DFT results

We ran DD-r²SCANH on LiP3O8 in C2/m, no. 12 and found that its computed bandgap is 9.19 eV.
We ran PBEsol+DMFT on LaCoIr in Imma (at 20 GPa) and found that its largest long-lived d-shell local moment in the paramagnetic state is 0.340 μ_B, its instantaneous d-shell moment (maximum over sites) is 1.487 μ_B and its mass enhancement m*/m is 1.438.
We ran r2SCAN on HfWO5 in Pm, no. 6 ((001) in-plane biaxial strain of +2%, no out-of-plane cell relaxation) and found that its harmonic average of the effective mass of holes over crystal directions is 2.506 m_e, its strain-induced change in total energy is 13.32 meV/atom and its mean in-plane normal stress in the tension-positive convention is 8.364 GPa.
When TeAsBr in P21/m is calculated with RPA@r²SCAN, the energy difference ΔE with respect to the C2/m phase is 13.90 meV/atom.
We ran PBEsol on SnSiC2 in Pmm2, no. 25 and found that its cell volume per atom is 14.5 Å³ per atom.
We ran HSE06 on CuBSi4N4 in P-43m and found that its computed E_g (direct) is 1.375 eV.
When CrRh3 in Pm-3m, no. 221 (moments at tetrahedral angles) is calculated with PBEsol, the a is 3.739 Å, the crystallographic density D_x is 11.46 g cm⁻³ and the average nearest-neighbor distance ⟨d_NN⟩ is 2.644 Å.
When V2CrIr2CuGa2 in P-4m2 is calculated with PBEsol, the crystallographic density D_x is 11.72 g cm⁻³, the average nearest-neighbor distance ⟨d_NN⟩ is 2.533 Å, the a is 4.173 Å, the length of lattice vector c is 6.030 Å and the mean bond length between the V site and its 8 nearest neighbours is 2.575 Å.
When Ni2BiSbAs2 in P2_1, no. 4 (keeping the Pt2BiSbAs2 lattice) is calculated with r2SCAN, the average nearest-neighbor distance ⟨d_NN⟩ is 2.571 Å and the mean bond length between the Ni site and its 6 nearest neighbours is 2.626 Å.
When Mg2Fe3In in R-3m, no. 166 is calculated with PBEsol, the net spin moment is 1.10 μB/atom.
We ran PBEsol on Mg6TiO8 in Fm-3m, no. 225 (uniaxially strained by +1% along [001]) (remark: doubtful) and found that its electron effective mass is 2.77 m_e.
We ran PBEsol on CoPd7B4 in Amm2, no. 38 and found that its cell volume per atom is 11.2 Å³ per atom.
When CsLaSn2O6 in P4/mmm, no. 123 (uniaxially strained by -1.5% along [001]) is calculated with PBEsol (remark: doubtful), the harmonic average of the effective mass of holes over crystal directions is 1.885 m_e.
When BaIn2O4 in R-3m (on the lattice of BaBi2O4) is calculated with TASK (remark: doubtful), the harmonic average of the effective mass of holes over crystal directions is 3.798 m_e.
We ran r2SCAN on In3Al2AsSb4 in Imm2, no. 44 and found that its crystallographic density D_x is 5.082 g cm⁻³, its average nearest-neighbor distance ⟨d_NN⟩ is 2.708 Å, its a is 4.450 Å, its b-axis length is 4.468 Å, its length of lattice vector c is 31.56 Å and its mean bond length between the Al site and its 4 nearest neighbours is 2.656 Å.
When Zr4MnPdP2 in Pm is calculated with r2SCAN, the cell volume per atom is 18.0 Å³ per atom.
We ran r2SCAN on Y4Ni3Pt in P4/mmm, no. 123 and found that its computed bandgap is 0.00 eV.
We ran PBEsol on Ta8Ni3Pt in I4/m and found that its mean density of states in a window of roughly ±0.4 eV centred on E_F is 0.874 states/eV per atom and its relative energy E_rel (reference: P422 ordering) is 6.676 meV/atom.
We ran HSE06 on TaMoCo3Al3 in Pmm2, no. 25 and found that its mean density of states in a window of roughly ±0.2 eV centred on E_F is 0.304 states/eV per atom, its spin polarization ratio near the Fermi energy is 19.17 % and its maximum spin magnetic moment on a single atom is 2.003 μ_B.
When Ge4SiC3 in Pmm2, no. 25 (at p = 4 GPa) is calculated with r²SCAN+rVV10, the longest Si bond length in the first coordination shell is 1.927 Å and the relative volume change is -10.08 %.
When In2AlP2As in I4/mmm is calculated with optB88-vdW (remark: doubtful: it includes the strain energy of another functional's geometry), the formation energy per atom is -0.08 eV/atom.
We ran LC-ωPBE on KCdFBrCl in P1, no. 1 and found that its computed bandgap is 10.04 eV.
We ran PBEsol on Zr3TiIn2C2 in P3m1 and found that its min. optical phonon freq. at Γ (imag. as negative) is 64.94 cm⁻¹.
We ran PBEsol on HfNb5CrN7 in I4mm and found that its cell volume per atom is 10.4 Å³ per atom.
We ran HSE06 on MnCoGe in P6_3/mmc, no. 194 (uniaxially strained by -0.75% along [11-20]) and found that its computed bandgap is 0.00 eV.
We ran PBEsol on Mn2FeNi2CoAl2 in P-4m2, no. 115 and found that its min. optical phonon freq. at Γ (imag. as negative) is 138.6 cm⁻¹.
We ran r2SCAN on TiNb2WCo2 in I4mm (-1.5% biaxial strain in the (001) plane) and found that its cell volume per atom is 14.5 Å³ per atom.
We ran PBEsol on SrMg3PbN4 in P1, no. 1 (Cm-type order, 46% pairs of dissimilar atoms) (remark: doubtful: it relaxed to a cell whose proportions differ from the given one's by over 8%) and found that its cell volume per atom is 14.6 Å³ per atom.
We ran WC on Cd2HgZnS4 in Cm, no. 8 and found that its formation energy per atom is -0.67 eV/atom.
We ran PBEsol on NiCu6 in C2/m, no. 12 (uniaxially strained by +1.5% along [010]) and found that its computed bandgap is 0.00 eV.
When CoCuSn in I4mm, no. 107 (at p = 8 GPa) is calculated with PBEsol+SOC, the mean density of states in a window of roughly ±0.2 eV centred on E_F is 0.575 states/eV per atom, the maximum spin magnetic moment on a single atom is 0.677 μ_B and the magnitude of the largest atomic orbital magnetic moment is 0.069 μ_B.
When CoRuP2 in P21/m (+0.5% uniaxial strain along [010]) is calculated with r2SCAN, the longest Co bond length in the first coordination shell is 2.912 Å and the average lateral strain is -0.139 %.